Q: What does rev-vdW-DF2 give for AlH3(N(CH3)3) adsorbed on Al/Ni-terminated NiAl(110) precovered with 12.8 Al per nm² (0.94 nm² cell)?
A: The net Bader charge on the adsorbate is -0.52 e, the work function change on adsorption is -1.18 eV and the highest harmonic wavenumber of the adsorbate is 3050 cm-1.

Q: What does r²SCAN+rVV10 give for benzaldehyde adsorbed on amorphous SiO2 with 2.1 OSiMe3 and 2.1 OH per nm² (coverage 0.69 per nm², intact) (remark: one small patch, and a learned potential made the glass; the surface is metastable, as it has a lower form; at best metastable, as a reacted form is lower in r2SCAN+rVV10)?
A: The net Bader charge on the adsorbate is 0.03 e and the vacuum level shift on adsorption is -0.41 eV.

Q: What does rev-vdW-DF2 give for SiH₂OC(CH₃)(CHC(CH₃)(O)) on the (110) surface of molybdenum?
A: The net Bader charge on the adsorbate is -1.78 e, the work function change on adsorption (one adsorbate per 1.12 nm²) is -0.72 eV and the highest harmonic wavenumber of the adsorbate is 3026 cm-1.

Q: What does r²SCAN+rVV10 give for trisilylamine adsorbed on hydroxylated α-Al2O3(0001), with 15.3 bridging OH per nm² (coverage 0.73 per nm², intact)?
A: The net Bader charge on the adsorbate is 0.03 e and the vacuum level shift on adsorption is 0.09 eV.

Q: What does rev-vdW-DF2 give for CHCCHC adsorbed on Cu(111)?
A: The net Bader charge on the adsorbate is -0.98 e, the work function change on adsorption (one adsorbate per 0.9 nm²) is -0.49 eV and the highest harmonic wavenumber of the adsorbate is 3013 cm-1.

Task: estimate the rev-vdW-DF2 result for SiCl₂F on Si-terminated tetragonal MoSi₂(112).
Answer: net Bader charge on the adsorbate -0.31 e, work function change on adsorption (one adsorbate per 1.24 nm²) 0.49 eV and highest harmonic wavenumber of the adsorbate 847 cm-1

Task: estimate the r²SCAN+rVV10 result for ZnMe2 adsorbed on bare wurtzite ZnO(10-10) (coverage 0.75 per nm², intact) (remark: at best metastable, as a reacted form is lower in r2SCAN+rVV10).
Answer: net Bader charge on the adsorbate 0.11 e and vacuum level shift on adsorption -0.33 eV

Q: What does rev-vdW-DF2 give for Ta(CO)₄ on N-terminated ε-TaN(101̄1)?
A: The net Bader charge on the adsorbate is -1.35 e, the work function change on adsorption (one adsorbate per 1.12 nm²) is 0.66 eV and the highest harmonic wavenumber of the adsorbate is 2010 cm-1.